Calculated properties

ZrMn4In in F-43m, Ti substituting for Zr, 1 in 4 | PBEsol+DMFT | maximum PM-phase persistent d-shell moment 1.124 μ_B | largest instantaneous d-shell moment m_inst 2.308 μ_B
Ta5Te2 in No. 139 | HSE12s | D(E) averaged from about 0.2 eV below to about 0.2 eV above EF 0.469 states/eV per atom
MoReS4 in Cm | r2SCAN+D3(BJ) | unit-cell parameter a 15.37 Å | b lattice parameter 3.098 Å | cell length c 11.34 Å | calculated density 6.364 g cm⁻³ | nearest-neighbor distance averaged over all atoms 2.370 Å | angle β between the conventional lattice vectors a and c 127.5 °
Hf2O in Pnnm, (001) surface, 7.9 Å film | PBEsol | computed energy gap 0.0 eV
BiSb3Se4Te2 in Cm | PET-MAD-S 1.6+D3(BJ) (machine-learned potential) | lowest optical-branch frequency at the BZ center (negative for an imaginary mode) 36.83 cm-1
As2CrLa in No. 166 | HSEsol | magnetic moment per atom 0.7 μB/atom
CuRh2 in No. 164, neutral Va(Cu), supercell of 27 atoms, under rhodium-rich conditions | r2SCAN | ΔEf 1.7 eV
As2CdGeRb in No. 2 | HSE06 | computed minimum direct energy gap 1.431 eV
CaMnP2Rh(100) surface in No. 119, 7.9 Å slab | HSE06 | magnetic moment per atom 0.8 μB/atom
N4Ti2VZr in No. 166, C(N) (next to 3 Ti and 3 Zr), 1 out of 16 | r2SCAN+D3(BJ)-ATM | substitutional energy 1.6 eV
Sc6PtTe2 in P31m, neutral Te vacancy, 27-atom cell, from the pure elements | HSE06 (remark: doubtful: it includes the strain energy of another functional's geometry) | ΔEf 4.3 eV
PtSiSb in Pbca, neutral Sb-on-Pt antisite, 24-atom cell, from the pure elements | PBEsol | ΔEf 4.2 eV